{"compound": "strontium–antimony neutral-atom pair in isolation", "system": "lowest electronic state found, the interaction energy over the bare nuclei's repulsion", "method": "scalar-relativistic r²SCAN", "remark": "not checked against measurements", "V(r)/[Z₁Z₂e²/(4πε₀r)] at a separation of 0.3 Å": 0.122, "V(r)/[Z₁Z₂e²/(4πε₀r)] at a separation of 0.35 Å": 0.0975, "V(r)/[Z₁Z₂e²/(4πε₀r)] at a separation of 0.4 Å": 0.0771, "V(r)/[Z₁Z₂e²/(4πε₀r)] at a separation of 0.45 Å": 0.0616, "V(r)/[Z₁Z₂e²/(4πε₀r)] at a separation of 0.5 Å": 0.0503, "V(r)/[Z₁Z₂e²/(4πε₀r)] at a separation of 0.6 Å": 0.0350}
{"compound": "monoclinic HfO2", "system": "chromium-for-hafnium substitution, charge -2, spin 2, about C1 symmetry, nucleus: O with 3 Hf at 2.06 to 2.15 Å, 2.71 Å from the atom with the most spin", "method": "r²SCAN on HSE06 geometries", "remark": "in a test radical the isotropic part was over 25% off the all-electron value", "¹⁷O isotropic hyperfine coupling constant [MHz]": -5.89, "electron–nuclear dipolar coupling constant T for ¹⁷O (A∥ = A_iso + 2T) [MHz]": -0.82}
{"compound": "GaMe3 adsorbed on fluorinated β-Ga2O3(010), with 2.9 terminal F and 8.7 bridging F per nm²", "system": "coverage 0.73 per nm², intact", "method": "r²SCAN+rVV10", "remark": "not checked against measurements; partly dissociated, with a bond stretched by over 18%; the surface is metastable, as it has a lower form; at best metastable, as a reacted form is lower in r2SCAN+rVV10", "adsorption energy, defined as E(adsorbate/surface) − E(surface) − E(free adsorbate) [eV]": -1.36}
{"compound": "amorphous form of InGaZnO4", "system": "H atom (of a hydroxyl; nearest O at 0.981 and 1.90 Å; its O has In at 2.14 Å (which has 6 O), Zn at 2.21 Å (6 O)) at interstitial H (charge +1; as a hydroxyl; nearest metals Zn at 2.5 Å, Zn at 2.5 Å, In at 2.6 Å, In at 2.8 Å and In at 3.1 Å)", "method": "LAK on r²SCAN geometries", "remark": "such values missed their lab check, which had only other elements; a learned potential made the glass; includes a lasting rearrangement of the glass", "²H quadrupolar coupling constant (C_Q) [MHz]": 0.245, "ηQ": 0.09}
{"compound": "amorphous Al2O3 with 7.2 OH per 100 Å² of surface", "system": "reaction Mo(CO)6 → Mo(CO)5* + CO at a full inhibitor layer of trichloro(propyl)silane (bound by Si(nPr)Cl3 + H* → SiC3H7Cl2* + HCl; 2.7 per nm²), 1.11 nm² cell", "method": "r²SCAN+rVV10", "remark": "not checked against measurements; a higher saddle may lie on the way; one patch of a glass that a learned potential made; the slab has a lower form", "ETS − E(separated reactants) [eV]": 2.80, "activation barrier relative to the adsorbed state [eV]": 3.51}
{"compound": "the reaction C2H6* → C2H5* + H* on Al/Sc-terminated Al3Sc(111)", "method": "rev-vdW-DF2", "transition-state C–H bond length for the bond being broken [angstrom]": 1.62, "magnitude of the imaginary vibrational wavenumber at the saddle point, slab kept rigid [1/cm]": 1062, "net QTAIM charge on the adsorbate in the transition state [e]": -0.85, "zero-point energy correction to the forward activation energy [eV]": -0.20}
{"compound": "amorphous SiO2 with 4.1 OH per 100 Å² of surface", "system": "reaction O-[C3H9Si]* + MoO2Cl2 → O-MoO2Cl* + [C3H9Si]Cl at a full inhibitor layer of hexamethyldisilazane (bound by SiMe3(NHSiMe3) + H* → SiC3H9* + SiC3H11N; 2.8 per nm²), less one molecule per cell,, 1.45 nm² cell", "method": "rev-vdW-DF2//r²SCAN+rVV10", "remark": "not checked against measurements; one patch of a glass that a learned potential made; the slab has a lower form", "ETS − E(separated reactants) [eV]": 1.14, "activation barrier relative to the adsorbed state [eV]": 1.58, "energy of the adsorbed products relative to the separated reactants [eV]": -0.18, "ΔE, separated reactants → separated products [eV]": 0.36}
{"compound": "gaseous benzotriazole", "method": "PBE0-D3(BJ)//ωB97X-D3(BJ)", "remark": "this method's mean absolute error is over its lab check's limit; more diffuse functions might bind the anion more; the ion is at best metastable; a dipole-bound anion wouldn't show in this basis", "EA_adiab [eV]": 0.01}
{"compound": "[B(OH)3](aq) + H2O ⇌ [B(OH)4]⁻(aq) + H⁺(aq)", "method": "ωB97M-V/C-PCM//B3LYP-D4 with no outer waters and a literature proton hydration energy", "remark": "the same calculation in ωB97M-V/SMD missed its lab check", "−log₁₀ Ka (T = 25 °C)": 15.4}
{"compound": "gas-phase reaction Ca(OMe)2 → CaH(OMe) + HCHO", "method": "ωB97M(2)//PBE0-D3(BJ)", "remark": "not checked against measurements", "enthalpy change of the reaction at 298 K [kJ/mol]": 244.9}
{"compound": "Pca2₁ ZrO2 with La on 6.25% and Ta on 6.25% of the cation sites", "system": "stress-free, one quasi-random Zr28La2Ta2O64 cell, uniform polarization reversal through the tetragonal structure", "method": "PBEsol", "remark": "not checked against measurements; probably an upper bound", "barrier height for polarization switching [meV per formula unit]": 29.8}
{"compound": "amorphous oxide with a metal composition of In:Ga:Zn = 3:1:1", "system": "O atom (bonded to 3 In and 1 Ga; 3.68 Å from the defect) at an O vacancy (charge +2; the missing O was bonded to 3 In; nearest metals In at 2.6 Å, In at 2.6 Å, In at 2.7 Å, In at 3.1 Å and In at 3.5 Å)", "method": "HSE06 on r²SCAN geometries", "remark": "such values missed their lab check; a learned potential made the glass; the sign means little, as η is near 1", "C_Q(¹⁷O) [MHz]": 1.62}
{"compound": "amorphous oxide with a metal composition of In:Ga:Zn = 10:1:1", "system": "O atom (of a hydroxyl; neighbours In at 2.15 Å (which has 6 O), In at 2.27 Å (5 O), In at 2.48 Å (6 O); H at 0.969 Å; 0.97 Å from the defect) at interstitial H (charge -1; as a hydroxyl; nearest metals In at 2.6 Å, Ga at 2.7 Å, In at 2.7 Å, In at 2.7 Å and In at 2.8 Å)", "method": "HSE06 ΔSCF on r²SCAN geometries", "remark": "a learned potential made the glass; it may ionize in a larger cell; metals trap two of the electrons, and in HSE06 such forms are almost never as stable as charge +1; without the cell's charged background, about 0.2 eV higher per unit of positive charge", "XPS chemical shift ΔEb of the O 1s level relative to its mean in the defect-free film [eV]": 1.71}
{"compound": "clean Ru(0001)", "system": "surface Ru atom (bonded to 9 Ru, and to O of the adsorbate; level with the adsorbate-free surface's top heavy atom; one of 2 alike) beside intact adsorbed SO2, coverage 0.99 per nm²", "method": "r²SCAN ΔSCF on r²SCAN+rVV10 geometries", "Ru 3d5/2 XPS peak position on a Fermi-referenced binding-energy scale calibrated with one measured line [eV]": 279.86, "binding energy offset of the ruthenium 3d5/2 photoemission peak from the substrate's own peak [eV]": -0.14, "initial-state Ru 3d5/2 chemical shift referenced to the substrate signal [eV]": -0.07, "core-hole screening contribution to the Ru 3d5/2 BE shift relative to the substrate signal [eV]": -0.07}
{"compound": "reaction AlH(N(CH3)2)2* → Al(N(CH3)2)2* + H* on Al/Ni-terminated NiAl(110)", "method": "rev-vdW-DF2", "remark": "this method missed its lab check", "activation barrier relative to the adsorbed reactant [eV]": 0.20, "transition-state energy referenced to the vapour-phase reactant [eV]": -2.47}
{"compound": "decomposition of adsorbed Mo(PF2)(PF3) to adsorbed Mo(PF2) and adsorbed PF3 on the Mo(110) surface", "method": "rev-vdW-DF2", "remark": "this method puts whole depositions too far uphill", "reaction energy with each species adsorbed separately [eV]": 0.40}
{"compound": "freestanding (111)-oriented cubic fluorite CeO2 (Fm-3m) film 2 cation layers thick", "system": "bare", "method": "r²SCAN+rVV10", "remark": "not checked against measurements; the k-mesh can miss a band edge", "electron affinity E_vac − EC (bulk EC, avg. of both faces) [eV]": 4.47}
{"compound": "•Si≡Si3 defect near the HfSiO4/Si(001) interface", "system": "0.5 Å into the Si from interface 2, the lower (001) face of Si against HfSiO4, total charge 0, reaction: Si• + H2 → Si-H + H", "method": "HSE06", "remark": "one path at one site in one model; the released atom ends up bonded, not free; an end point may not be fully relaxed; more than one step, with one saddle converged; this method missed its lab check", "ETS relative to neutral DB + H2(g) [eV]": 1.17}
{"compound": "substitutional P at the Ta site 0.8 Å below the Si-terminated TaSi2(10-12) surface", "system": "P relaxes off the site", "method": "r²SCAN+rVV10 on rescaled rev-vdW-DF2 geometries", "remark": "the same calculation in rev-vdW-DF2 missed its lab check on pure metals; reference state: metastable, as a structure with a displaced host atom lies lower", "ΔE_seg (this site minus the equivalent site at 4.2 Å depth) [eV]": -2.37}
{"compound": "formation of W((CH3)3CN)* and O* from WO((CH3)3CN)* on the (110) surface of tungsten", "method": "r²SCAN+rVV10//rev-vdW-DF2", "remark": "the same calculation in rev-vdW-DF2 missed its lab check; the saddle has no imaginary mode on a rigid slab; the barrier may be too low, as DFT didn't follow the whole path", "activation barrier relative to the adsorbed reactant [eV]": 0.87}
{"compound": "initially clean Al(111) after adsorption of 1.2 Br atoms per nm²", "system": "reaction 1/2 Br2(g) → Br(surface), 0.83 nm² cell", "method": "rev-vdW-DF2//r²SCAN+rVV10", "remark": "r2SCAN+rVV10 missed its lab check", "mean ΔE_rxn from zero up to this coverage [eV]": -1.81}
{"compound": "AlN (wurtzite), In content 33.3% of cation sites", "system": "(0001) film at -3% biaxial strain, one quasi-random Al32In16N48 cell", "method": "r2SCAN", "remark": "not checked against measurements", "κ⊥ (static, perpendicular to c, fixed strain)": 8.63, "κ33 (static, fixed strain)": 9.97}
{"compound": "anatase TiO2(101) with 3.4 HCl per nm² adsorbed on the clean surface", "system": "1.16 nm² cell", "method": "r²SCAN+rVV10", "ΔE_vac vs. the unmodified surface (referenced to the potential deep in the slab) [eV]": 0.68}
{"compound": "Si(100)-(2×1), with one H on each dimer atom", "system": "etch step (*Si)2(*SiH)Si(OH) + H2O(g) + NH3(g) → (*Si)2Si(OH)2 + *SiH2 + NH3(g) (H2O breaking the Si-Si dimer bond, with NH3 as the proton's relay), 1.18 nm² cell", "method": "RPBE//r²SCAN+rVV10", "remark": "r2SCAN+rVV10 missed its lab check on barriers; a higher saddle may lie on the way; a lower path may exist; the saddle covers only part of the step", "Ea from the adsorbed state [eV]": 1.35, "transition-state energy vs. reactants at infinite separation [eV]": 0.91, "reverse reaction barrier with the products still adsorbed [eV]": 1.58}